tetragonal Hf8RhPd3 (P4/mmm) by r2SCAN → shortest Hf–Rh bond length 2.83 Å, shortest Hf–Pd bond length 2.87 Å
monoclinic Y5Nb2O12 (C2/m) by r2SCAN → electron effective mass along b 0.94 m₀, m_e*[001] 6.6 m₀
orthorhombic BaSrCdBiSb (Cmc21) by r²SCAN+rVV10 → formation energy -1.0 eV per atom
orthorhombic BaIrSi (Cmce) by r2SCAN → interband imaginary permittivity ε″ at 0.5 eV 37, interband imaginary permittivity ε″ at 0.75 eV 31, interband imaginary permittivity ε″ at 1 eV 20, interband imaginary permittivity ε″ at 1.25 eV 13, interband imaginary permittivity ε″ at 1.5 eV 10, interband imaginary permittivity ε″ at 2 eV 8.4
rhombohedral In6WO12 (R-3) by r²SCAN+SOC → spin splitting of the valence band 0.00 meV, k-linear spin-splitting coefficient of the valence band 0.00 eV Å, energy separation of the spin-split conduction bands 0.00 meV, coefficient α of the linear-in-k spin splitting in the conduction band 0.00 eV Å
LaAl3O6 (C2/c) by GW (G₀W₀@r²SCAN) → calculated min. direct gap 6.97 eV, Z(VBM) 0.78, CBM quasiparticle weight Z 0.85, bandgap calculated with spin–orbit coupling (SOC) 6.88 eV, calculated direct band gap with SOC 6.97 eV
orthorhombic LaSiP (Cmcm) by r2SCAN → bulk modulus B 73 GPa
Y6Pt2Te3S (C2/m) by r²SCAN+rVV10 → PDOS(E_F) of yttrium 4d orbitals per eV per atom of Y 0.70, PDOS(E_F) of platinum 5d orbitals per eV per atom of Pt 0.061, PDOS(E_F) of tellurium 5s orbitals per eV per atom of Te 0.006, PDOS(E_F) of tellurium 5p orbitals per eV per atom of Te 0.10, PDOS(E_F) of sulfur 3p orbitals per eV per atom of S 0.038
Gd2USe5 (Pnma) by r2SCAN → separation of the two highest valence bands in the VBM spin channel 0.21 eV
rhombohedral LaY3Al4O12 (R32) by r2SCAN → electron occupation of the 5d subshell per lanthanum atom 1.2, occupied La 5d band centre relative to the VBM -2.70 eV, electron occupation of the 4f subshell per lanthanum atom 0.2, occupied La 4f band centre relative to the VBM -1.67 eV, electron occupation of the 4d subshell per yttrium atom 1.2, occupied Y 4d band centre relative to the VBM -2.62 eV
BaZnSiO4 (P63) by r2SCAN → bandgap (r2SCAN, SOC not included) 4.29 eV
Zr4MoAu3 (P4/mmm) by r2SCAN → plasma frequency ω_p 3.55 eV, root-mean-square Fermi velocity 3.30 ×10⁵ m/s, λ × ρ_0 13.8 ×10⁻¹⁶ Ω m², ω_p,min 2.90 eV, Drude plasma energy (maximum over directions) 3.84 eV, resistivity–mean free path product along the best axis 12.0 ×10⁻¹⁶ Ω m²